With r2SCAN meta-GGA, we obtain for ordered CoGa0.5Al0.5 (space group P4/mmm) a d ln M/d ln V of 4.22 and a bulk modulus (K) of 174 GPa.